Computed values

Compound, Space group, Case, Functional, Calculated largest gap near E_F [eV], Calculated ε(lowest unoccupied) − ε(highest occupied) [eV]
monoclinic Pb₂CdSn₂S₅, C2/m, "neutral point defect Sn_Pb, simulation box of 30 atoms", r2SCAN+rVV10, 0.346, 0.346